We ran transition-state theory on RPBE with r2SCAN+rVV10's prefactor on a single Au adatom on Ag(111) under 1.5% of biaxial tension (remark: not checked against measurements; only a scale, as the barrier is under 3 kT) and found that its rate per path of hopping in the easiest direction (100 °C) is 9.3e+10 s⁻¹, its rate per path of hopping in the easiest direction (250 °C) is 1.9e+11 s⁻¹ and its rate per path of hopping in the easiest direction (400 °C) is 2.9e+11 s⁻¹.

We ran transition-state theory on r2SCAN+rVV10 with PBEsol's prefactor on a single Mo adatom on Mn-substituted Ta(110) (Mn in 1/4 of the top layer) (remark: not checked against measurements; the clean slab's structure differs between functionals; the added element's arrangement is assumed) and found that its rate per path of hopping in the easiest direction (25 °C) is 5.8e-10 s⁻¹, its rate per path of hopping in the easiest direction (100 °C) is 1.4e-05 s⁻¹, its rate per path of hopping in the easiest direction (250 °C) is 1.4 s⁻¹ and its rate per path of hopping in the easiest direction (400 °C) is 850 s⁻¹.

When an isolated rhodium adatom supported on monolayer hexagonal BN is calculated with transition-state theory on PBEsol with r2SCAN+rVV10's prefactor (remark: the same calculation in r2SCAN+rVV10 missed its lab check on barriers; only a scale, as the barrier is under 3 kT), the rate per path of hopping in the easiest direction (100 °C) is 1e+11 s⁻¹, the rate per path of hopping in the easiest direction (250 °C) is 2.1e+11 s⁻¹ and the rate per path of hopping in the easiest direction (400 °C) is 3.1e+11 s⁻¹.

When a single Bi adatom on bare α-Al2O3(0001) is calculated with transition-state theory on r2SCAN+rVV10 (remark: this method missed its lab check on barriers), the rate per path of hopping in the easiest direction (25 °C) is 57000 s⁻¹, the rate per path of hopping in the easiest direction (100 °C) is 1.7e+06 s⁻¹, the rate per path of hopping in the easiest direction (250 °C) is 7.7e+07 s⁻¹ and the rate per path of hopping in the easiest direction (400 °C) is 6.5e+08 s⁻¹.

When Ir_1 on Au(111) is calculated with transition-state theory on r2SCAN+rVV10 (remark: this method missed its lab check on barriers; functionals disagree on its spin), the rate per path of hopping in the easiest direction (25 °C) is 2.5e+10 s⁻¹ and the rate per path of hopping in the easiest direction (100 °C) is 6.2e+10 s⁻¹.

When In_1 on Mo(100) is calculated with transition-state theory on RPBE with PBEsol's prefactor (remark: the same calculation in r2SCAN+rVV10 missed its lab check on barriers), the rate per path of hopping in the easiest direction (25 °C) is 33 s⁻¹, the rate per path of hopping in the easiest direction (100 °C) is 5500 s⁻¹, the rate per path of hopping in the easiest direction (250 °C) is 1.9e+06 s⁻¹ and the rate per path of hopping in the easiest direction (400 °C) is 4.7e+07 s⁻¹.

When Re_1 on Ir(111) is calculated with transition-state theory on PBEsol with r2SCAN+rVV10's prefactor (remark: the same calculation in r2SCAN+rVV10 missed its lab check on barriers), the rate per path of hopping in the easiest direction (25 °C) is 1.9 s⁻¹, the rate per path of hopping in the easiest direction (100 °C) is 600 s⁻¹, the rate per path of hopping in the easiest direction (250 °C) is 420000 s⁻¹ and the rate per path of hopping in the easiest direction (400 °C) is 1.6e+07 s⁻¹.

We ran transition-state theory on RPBE with r2SCAN+rVV10's prefactor on a single Zr adatom on Cu(110) (remark: the same calculation in r2SCAN+rVV10 missed its lab check on barriers; the adatom is metastable, as it's lower once it enters or rearranges the surface; only a scale, as the barrier is under 3 kT) and found that its rate per path of hopping in the easiest direction (25 °C) is 4.8e+11 s⁻¹, its rate per path of hopping in the easiest direction (100 °C) is 6.2e+11 s⁻¹, its rate per path of hopping in the easiest direction (250 °C) is 8.3e+11 s⁻¹ and its rate per path of hopping in the easiest direction (400 °C) is 9.8e+11 s⁻¹.

We ran transition-state theory on RPBE on Ni_1 on Zn(0001) (remark: the same calculation in r2SCAN+rVV10 missed its lab check on barriers; the adatom is partly embedded, or the surface buckles under it; the prefactor is assumed, and may be tenfold off) and found that its rate per path of hopping in the easiest direction (25 °C) is 9.7e+10 s⁻¹ and its rate per path of hopping in the easiest direction (100 °C) is 2.8e+11 s⁻¹.

We ran transition-state theory on rev-vdW-DF2 with r2SCAN+rVV10's prefactor on Bi/GaN(10-10) (single adatom, bare surface) (remark: the same calculation in r2SCAN+rVV10 missed its lab check on barriers) and found that its rate per path of hopping in the easiest direction (25 °C) is 4.2 s⁻¹, its rate per path of hopping in the easiest direction (100 °C) is 920 s⁻¹, its rate per path of hopping in the easiest direction (250 °C) is 420000 s⁻¹ and its rate per path of hopping in the easiest direction (400 °C) is 1.3e+07 s⁻¹.

We ran transition-state theory on RPBE with r2SCAN+rVV10's prefactor on Sn_1 on Rh(100) (remark: the same calculation in r2SCAN+rVV10 missed its lab check on barriers) and found that its rate per path of hopping in the easiest direction (25 °C) is 75 s⁻¹, its rate per path of hopping in the easiest direction (100 °C) is 10000 s⁻¹, its rate per path of hopping in the easiest direction (250 °C) is 2.6e+06 s⁻¹ and its rate per path of hopping in the easiest direction (400 °C) is 5.8e+07 s⁻¹.

We ran transition-state theory on r2SCAN+rVV10 with RPBE's prefactor on an isolated gold adatom on the (111) surface of nickel subjected to 1.5% tensile biaxial strain (remark: not checked against measurements) and found that its rate per path of hopping in the easiest direction (25 °C) is 1.4e+10 s⁻¹ and its rate per path of hopping in the easiest direction (100 °C) is 3.2e+10 s⁻¹.

We ran transition-state theory on rev-vdW-DF2 with r2SCAN+rVV10's prefactor on a single Y adatom on TiN(111), with a full layer of O in the places of the next N (remark: the same calculation in r2SCAN+rVV10 missed its lab check on barriers; an idealized termination) and found that its rate per path of hopping in the easiest direction (25 °C) is 0.066 s⁻¹, its rate per path of hopping in the easiest direction (100 °C) is 42 s⁻¹, its rate per path of hopping in the easiest direction (250 °C) is 67000 s⁻¹ and its rate per path of hopping in the easiest direction (400 °C) is 4e+06 s⁻¹.

When Re/AlN(10-10) (single adatom, bare surface) is calculated with transition-state theory on r2SCAN+rVV10 (remark: this method missed its lab check on barriers; assumes that the spin changes freely along the path; functionals disagree on its spin), the rate per path of hopping in the easiest direction (25 °C) is 1.2e+08 s⁻¹, the rate per path of hopping in the easiest direction (100 °C) is 8.7e+08 s⁻¹, the rate per path of hopping in the easiest direction (250 °C) is 8e+09 s⁻¹ and the rate per path of hopping in the easiest direction (400 °C) is 2.8e+10 s⁻¹.

When a single Ag atom adsorbed on clean WC(0001) with W as the outermost layer is calculated with transition-state theory on rev-vdW-DF2 with r2SCAN+rVV10's prefactor (remark: the same calculation in r2SCAN+rVV10 missed its lab check on barriers; only a scale, as the barrier is under 3 kT), the rate per path of hopping in the easiest direction (400 °C) is 1.2e+11 s⁻¹.